Simulation summary

m-HfO₂, lead incorporated on the hafnium sublattice, charge state +1, total spin 1/2, approximate point group C1
functional: PBEsol on HSE06 geometries
net spin on all the Hf atoms: -0.05 electrons
net spin on all the O atoms: 1.05 electrons
net spin on all the Pb atoms: 0.00 electrons